DFT results

Na3Mn2TiSe6 (C2/m); DFT-r2SCAN; Mn 3d partial density of states at the Fermi level per eV per Mn atom 0.39; Ti 3d partial density of states at the Fermi level per eV per Ti atom 0.37; Se 4p partial density of states at the Fermi level per eV per Se atom 0.40
CaCoSi4O10 (No. 68); r2SCAN+U; convex hull distance ΔE_hull 33 meV/atom; crystallographic density Dx 3.00 g/cm^3